First-principles data

Q: What does r2SCAN+D3(BJ) give for triclinic C12H14Cl4N4O2Pt in P-1, triclinic (under 1.5 GPa pressure)?
A: The computed smallest direct gap is 1.860 eV.

Q: What does r²SCAN give for rhombohedral Y3SbO6 in R-3, rhombohedral?
A: The B0 is 143 GPa.

Task: estimate the HSE06 result for tetragonal RbKH2I4 in I422, tetragonal (+3% [100] uniaxial strain).
Answer: computed band gap 4.65 eV

Q: What does SevenNet-l3i5 (machine-learned potential) give for monoclinic Ag2AuIn4 in C2/m, monoclinic (using the Pd2AuIn4 cell parameters)?
A: The isotropic shear modulus μ (Hill approximation) is 7.23 GPa, the VRH-averaged elastic modulus E is 21.03 GPa, the Poisson's ratio (Voigt–Reuss–Hill average) is 0.455, the longitudinal sound velocity vl (polycrystalline) is 3.085 km/s, the vt (polycrystal) is 0.886 km/s and the θD from elastic constants is 106.6 K.

Q: What does HSE06 give for rhombohedral Ba3La3LuO9 in R3, rhombohedral?
A: The computed smallest direct gap is 4.506 eV.

Task: estimate the r2SCAN+D3(BJ) result for triclinic CH3N3O2Se in P-1, triclinic (under 4 GPa pressure).
Answer: lattice parameter along the a axis 5.457 Å, b 5.746 Å, c 7.161 Å, volumetric mass density 2.799 g cm⁻³, mean nearest-neighbour distance 1.264 Å and minimum first-shell coordination distance d_min of O 1.607 Å

Q: What does PBEsol give for tetragonal CsRbRuCl4Br2 in I-4m2, tetragonal?
A: The V/N is 29.0 Å3/atom.

Q: What does PBEsol give for tetragonal barium titanate (+3.6% shear, axes [100] and [001])?
A: The median optical transition energy is 6.371 eV, the strain-induced change in total energy is 4.835 meV atom⁻¹ and the shear stress σs is 3.798 GPa.

Q: What does HSE12s give for orthorhombic VPtGa in Cmcm, orthorhombic (-1.5% [010] uniaxial strain)?
A: The magnetization M is 0.00 μB per atom.

Task: estimate the PBEsol result for Rh4NiPtAl6 in C2/m.
Answer: lowest zone-center optical phonon frequency (negative if imaginary) 68.13 cm^-1

Q: What does MACE-MPA-0 (machine-learned potential) give for Hf4GaC3 in P63/mmc (remark: without LO-TO splitting)?
A: The highest phonon wavenumber at q = 0 (without LO–TO splitting) is 630 cm^-1.

Task: estimate the HISS result for trigonal RuAl4Ni5 in P3m1, trigonal (using the RuCo4Ni5 cell parameters).
Answer: computed band gap 0.00 eV